DFT results

According to r2SCAN+rVV10, cubic rocksalt (B1) ZnO with sodium and yttrium substituting 4.17% and 4.17% of the cations, respectively (fully relaxed, single Zn44Na2Y2O48 SQS) (remark: this method missed its lab check) has a total energy relative to the wurtzite structure of 101.1 meV per formula unit.

At the r²SCAN level, cubic rocksalt (B1) AlN with strontium and hafnium substituting 8.33% and 8.33% of the cations, respectively (fully relaxed, single Al40Sr4Hf4N48 SQS) (remark: the same calculation in r2SCAN+rVV10 missed its lab check) shows a total energy relative to the wurtzite structure of 419.2 meV per formula unit.

According to HSE06 on r2SCAN+rVV10 geometries, zinc blende ZnO doped with 8.33% Co on the cation sites (fully relaxed, single Zn44Co4O48 SQS) (remark: not checked against measurements; a structure has almost no gap, so the k-mesh may be too coarse; an electronic state is unsure) has a total energy relative to the wurtzite structure of 22.8 meV per formula unit.

According to HSE06 on r2SCAN+rVV10 geometries, rock salt ZnO with Na on 16.7% of the cation sites and Ga on 16.7% of the cation sites (stress-free, one quasi-random Zn32Na8Ga8O48 cell) (remark: the same calculation in r2SCAN+rVV10 missed its lab check) has a total energy relative to the wurtzite structure of 126.6 meV per formula unit.

According to PBEsol, zinc blende Al0.75Sc0.25N with Ti on 8.33% of the cation sites and C on 8.33% of the anion sites (stress-free, one quasi-random Al32Sc12Ti4C4N44 cell) (remark: not checked against measurements) has a total energy relative to the wurtzite structure of 113.6 meV per formula unit.

According to LDA, rock salt GaN with Li on 16.7% of the cation sites and Nb on 16.7% of the cation sites (stress-free, one quasi-random Ga32Li8Nb8N48 cell) (remark: the same calculation in r2SCAN+rVV10 missed its lab check) has a total energy relative to the wurtzite structure of 252.5 meV per formula unit.

According to HSE06 on r2SCAN+rVV10 geometries, Al0.75Sc0.25N, layered hexagonal, buckling suppressed by constraint, cation-site dopants Mg (4.17%) and Si (4.17%) (fully relaxed, single Al32Sc12Si2Mg2N48 SQS) (remark: not checked against measurements) has a total energy relative to the wurtzite structure of 114.2 meV per formula unit.

At the HSE06 on r2SCAN+rVV10 geometries level, layered hexagonal (held flat) GaN with Fe on 4.17% of the cation sites (stress-free, one quasi-random Ga46Fe2N48 cell) (remark: not checked against measurements) shows a total energy relative to the wurtzite structure of 472.1 meV per formula unit.